{"compound": "Ca₃Cu₂Zn₄ intermetallic", "space_group": "C2/m", "method": "r²SCAN", "hyperbolic spectral bandwidth Δ(ħω) [eV]": 0.00, "avg. Im ε_inter for λ from 800 to 2500 nm": 37}
{"compound": "NaCd6F12", "space_group": "R-3", "method": "r²SCAN", "hyperbolic spectral bandwidth Δ(ħω) [eV]": 0.00, "avg. Im ε_inter for λ from 800 to 2500 nm": 1.4}
{"compound": "Pt₂TaAl intermetallic", "space_group": "P4/mmm", "method": "r²SCAN", "hyperbolic spectral bandwidth Δ(ħω) [eV]": 0.00, "avg. Im ε_inter for λ from 800 to 2500 nm": 31}
{"compound": "Ag₆InGa₂ intermetallic", "space_group": "P1̄", "method": "r²SCAN", "hyperbolic spectral bandwidth Δ(ħω) [eV]": 0.00, "avg. Im ε_inter for λ from 800 to 2500 nm": 55}
{"compound": "Sr₄AgGa₃ intermetallic", "space_group": "Pmm2", "method": "r²SCAN", "hyperbolic spectral bandwidth Δ(ħω) [eV]": 0.00, "avg. Im ε_inter for λ from 800 to 2500 nm": 25}
{"compound": "Sr3Zn4", "space_group": "Cmcm", "method": "r²SCAN", "hyperbolic spectral bandwidth Δ(ħω) [eV]": 0.00, "avg. Im ε_inter for λ from 800 to 2500 nm": 36}
{"compound": "YNi₄Sn intermetallic", "space_group": "Cmmm", "method": "r²SCAN", "hyperbolic spectral bandwidth Δ(ħω) [eV]": 0.00, "avg. Im ε_inter for λ from 800 to 2500 nm": 42}
{"compound": "Sr2IrPt3Si4", "space_group": "P-4m2", "method": "r²SCAN", "hyperbolic spectral bandwidth Δ(ħω) [eV]": 0.28, "avg. Im ε_inter for λ from 800 to 2500 nm": 39}
{"compound": "YMg₂Pt₃ intermetallic", "space_group": "P4/mmm", "method": "r²SCAN", "hyperbolic spectral bandwidth Δ(ħω) [eV]": 0.00, "avg. Im ε_inter for λ from 800 to 2500 nm": 31}
{"compound": "lanthanum zinc silicide La₁₂ZnSi₅", "space_group": "Immm", "method": "r²SCAN", "hyperbolic spectral bandwidth Δ(ħω) [eV]": 0.00, "avg. Im ε_inter for λ from 800 to 2500 nm": 42}
{"compound": "calcium scandium magnesium oxide Ca₂ScMgO", "space_group": "P4/mmm", "method": "r²SCAN", "hyperbolic spectral bandwidth Δ(ħω) [eV]": 0.00, "avg. Im ε_inter for λ from 800 to 2500 nm": 21}
{"compound": "ScNi₃Cu₂ intermetallic", "space_group": "P6/mmm", "method": "r²SCAN", "hyperbolic spectral bandwidth Δ(ħω) [eV]": 0.00, "avg. Im ε_inter for λ from 800 to 2500 nm": 53}
{"compound": "LaPt10Bi", "space_group": "Pmmm", "method": "r²SCAN", "hyperbolic spectral bandwidth Δ(ħω) [eV]": 0.00, "avg. Im ε_inter for λ from 800 to 2500 nm": 53}
{"compound": "Ca₄AuSn₃ intermetallic", "space_group": "P4/mmm", "method": "r²SCAN", "hyperbolic spectral bandwidth Δ(ħω) [eV]": 0.00, "avg. Im ε_inter for λ from 800 to 2500 nm": 24}
{"compound": "calcium nickel germanide CaNi₃Ge₂", "space_group": "P6/mmm", "method": "r²SCAN", "hyperbolic spectral bandwidth Δ(ħω) [eV]": 0.00, "avg. Im ε_inter for λ from 800 to 2500 nm": 30}
{"compound": "sodium platinum boride Na₃Pt₉B₅", "space_group": "Cmcm", "method": "r²SCAN", "hyperbolic spectral bandwidth Δ(ħω) [eV]": 0.03, "avg. Im ε_inter for λ from 800 to 2500 nm": 37}
{"compound": "CaNiAsH₂", "space_group": "P6₃/mmc", "method": "r²SCAN", "hyperbolic spectral bandwidth Δ(ħω) [eV]": 0.00, "avg. Im ε_inter for λ from 800 to 2500 nm": 16}
{"compound": "CaCu₅Al₂ intermetallic", "space_group": "Immm", "method": "r²SCAN", "hyperbolic spectral bandwidth Δ(ħω) [eV]": 0.00, "avg. Im ε_inter for λ from 800 to 2500 nm": 46}
{"compound": "Ba₂MgIn₇ intermetallic", "space_group": "P4̄m2", "method": "r²SCAN", "hyperbolic spectral bandwidth Δ(ħω) [eV]": 0.00, "avg. Im ε_inter for λ from 800 to 2500 nm": 28}
{"compound": "Mg₄RhPt₂ intermetallic", "space_group": "R3̄m", "method": "r²SCAN", "hyperbolic spectral bandwidth Δ(ħω) [eV]": 0.00, "avg. Im ε_inter for λ from 800 to 2500 nm": 47}
{"compound": "CoRh3", "space_group": "P63/mmc", "method": "r²SCAN", "hyperbolic spectral bandwidth Δ(ħω) [eV]": 0.00, "avg. Im ε_inter for λ from 800 to 2500 nm": 77}
{"compound": "Zr2CO", "space_group": "C2/c", "method": "r²SCAN", "hyperbolic spectral bandwidth Δ(ħω) [eV]": 0.00, "avg. Im ε_inter for λ from 800 to 2500 nm": 32}
{"compound": "ordered PtTe₁.₅Se₀.₅", "space_group": "C2/m", "method": "r2SCAN+rVV10", "hyperbolic spectral bandwidth Δ(ħω) [eV]": 0.00, "avg. Im ε_inter for λ from 800 to 2500 nm": 35}
{"compound": "Sr₃Cu₂Al₇ intermetallic", "space_group": "R3̄m", "method": "r²SCAN", "hyperbolic spectral bandwidth Δ(ħω) [eV]": 0.00, "avg. Im ε_inter for λ from 800 to 2500 nm": 39}